DFT results

1. tetragonal InPb$_2$ [I4/mmm, #139]: vdW-DF3-opt1 (remark: doubtful) Fermi-surface average of v$_F$ 11.04 10⁵ m/s